Calculated properties

## Ba2Cu2S3 (C2/m), electrons
r²SCAN+SOC results
remark: The undoped crystal's own electrons and holes change the coefficient by 10 μV/K or more up to 10¹⁹ per cm³ at 900 K, and the second set's often at heavier doping and lower temperature too. Those values hang on the gap, and on giving electrons and holes the same relaxation time. r2SCAN usually makes a gap too narrow. HSE06 gives these bands a gap of 1.49 eV
Seebeck coefficient at 600 K (doping 1e+18 per cm³): -532 μV/K
Seebeck coefficient at 600 K (doping 1e+19 per cm³): -344 μV/K
Seebeck coefficient at 600 K (doping 1e+20 per cm³): -162 μV/K
Seebeck coefficient at 600 K (doping 1e+21 per cm³): -48 μV/K